Computed values

rev-vdW-DF2//r2SCAN+rVV10 run on gaseous GaF2Br (remark: only r2SCAN+rVV10 has a lab check's verdict) finished: association energy of two monomers per dimer, negative if bound = -1.46 eV
ωB97M-V//r2SCAN+rVV10 run on gaseous InF(C2H5)2 (remark: only r2SCAN+rVV10 has a lab check's verdict) finished: association energy of two monomers per dimer, negative if bound = -2.07 eV